Within r2SCAN, S substituting for Si at the (112)[1-10] symmetric tilt grain boundary in C11b WSi2 (substituting on the most compressed Si site, one solute atom per 0.82 nm²) (remark: not checked against measurements) is found to have an E_seg relative to a substitutional site in bulk WSi2 (negative if bound) of -0.21 eV.